Computed values

PBEsol + Boltzmann transport with a constant mean free path predicts that rock-salt TiC (structure optimized with r2SCAN) (remark: the same calculation in r2SCAN missed its lab check; the mean Hall coefficient's sign depends on the scattering that is assumed) has an initial slope dρ_H/dB of the ordinary Hall resistivity at 295 K (negative if electron-like) of -4.77 ×10⁻¹⁰ m³/C.

optB86b-vdW predicts that an R-type WS2/MoS2 heterobilayer (WS2 on top) with AbA CaC stacking (stacking listed bottom to top, anions in uppercase, layers strained to a common in-plane lattice constant) (remark: not checked against measurements; sensitive to the choice of valence shells) has an energy measured from that of the AbA BcB registry of -0.91 meV per unit cell and a perpendicular distance between facing atomic planes of neighbouring layers of 3.054 angstrom.

optB86b-vdW on r²SCAN geometries predicts that Pt on Ni's site in NiAl [Pm-3m] (remark: not checked against measurements) has a dissolution energy of Pt with elemental bulk Pt and Ni as reference states of -0.47 eV.

rev-vdW-DF2 with HSE06 band edges predicts that Re(Al) in AlN (using elemental reference phases for the atomic chemical potentials) (remark: not checked against measurements) has a formation energy with the Fermi level at midgap of 6.78 eV and a favored charge state for the Fermi level at the gap center of 1 e.

CCSD(T)//ωB97X-D3(BJ) gives the gas-phase ion-pair formation e⁻ + FeH2(CO)2 → FeH(CO)2⁺ + H⁻ + e⁻ (remark: not checked against measurements; some of this molecule's thresholds have a large triples correction; a ground state's spin is unsure; a structure keeps a stray imaginary mode) a thermodynamic threshold energy at 0 K of 9.19 eV.

transition-state theory on r²SCAN+rVV10 gives the reaction Si2H6(g) → Si2H5* + H* (dissociative adsorption; Si2H5 goes to the Si atom and H to the As atom) at the two atoms of one dimer (bare Si and bare As) on bare Si(001)-2×1 surface (2.36 nm² supercell) (remark: this method missed its lab check on barriers; a lower path may exist) a lg(k/s⁻¹), adsorbed state → TS, at 800 °C of 7.5 and a lg(k/s⁻¹), adsorbed state → TS, at 1000 °C of 8.3.

HSE06 on r²SCAN+rVV10 geometries gives B-substituted wurtzite AlN (16.7% cation-site substitution) ((0001) layer, +2% biaxial strain, one quasi-random Al40B8N48 structure, lowest polarization-inversion path found with no constraint on the path, 48 formula units) a calculated bandgap energy (at the transition state) of 5.08 eV.

r²SCAN-D4//ωB97X-D3(BJ) predicts that electron-impact cracking of WOBr2 gas to WBr2⁺ + O + 2e⁻ (remark: not checked against measurements; a ground state's spin is unsure) has a thermodynamic threshold energy at 0 K of 15.58 eV.

PBEsol at r²SCAN's lattice predicts that the C(Al)–O(i) pair in sapphire (Al2O3) (charge +1, C1 symmetry, local vibrational mode: the 3rd highest of 4) (remark: its lab check passed, but had no case like this) has a harmonic wavenumber ν̃ of 1027 cm⁻¹.

PBEsol on rescaled r²SCAN geometries gives a freestanding 1.04-nm-thick (100)-oriented thin film of RuAl [Pm-3m] (conduction along [011] at 300 K, ordered array of 5.6 oxygen adatoms per nm² on the upper face of 7 atomic layers ending in aluminum on both sides) (remark: not checked against measurements) a ballistic conductance per unit width of 9.66 G₀/nm, a G_ballistic/A of 0.719 ×10¹⁵ S/m², a (G_bal/A)/(G_bal/A)_bulk of 0.524, a σ/σ_bulk in the constant relaxation time approximation with τ = τ_bulk of 0.472 and a ballistic conductance normalized to the clean-film value in the same crystallographic direction of 0.920.

DFT-r2SCAN predicts that an O vacancy near the interface of monoclinic HfO2(001) on amorphous SiO2 (1.5 Å into the monoclinic HfO2 from interface 1) (remark: one site in one model; the same calculation in HSE06 missed its lab check) has a height of the +2/+1 charge-state transition level above the valence band maximum of monoclinic HfO2 of 2.59 eV and a height of the +1/0 charge-state transition level above the valence band maximum of monoclinic HfO2 of 3.27 eV.

ωB97X-D3(BJ) predicts that gaseous Zr(SH)⁻ (singlet, rearranged, anion of: (sulfanyl)zirconium) has a harmonic frequency 1 of 3 (lowest to highest) of 375 cm⁻¹, a harmonic frequency 2 of 3 (lowest to highest) of 512 cm⁻¹ and a harmonic frequency 3 of 3 (lowest to highest) of 1464 cm⁻¹.